{"formula": "BaSrMg4N4", "sg": "P-3m1", "xc": "HSE06", "computed Eg^dir [eV]": 2.17, "computed band gap with SOC [eV]": 1.95}